Simulation summary

In₆SSe₄Te (Cm, #8), sheet, 1 layer by PET-OMat-S+D3(BJ) (machine-learned potential) -> cleaving energy 0.52 J m-2
As2Se3 (P21/c), sheet, 2 layers by PET-MAD-S 1.6+D3(BJ) (machine-learned potential) -> cleaving energy 0.37 J m-2
SnBeS2 (Cm), sheet, 4 layers by PBE+D3(BJ) -> cleaving energy 0.47 J m-2
MoSSe (P6₃mc, #186), sheet, 3 layers by LDA -> cleaving energy 0.38 J m-2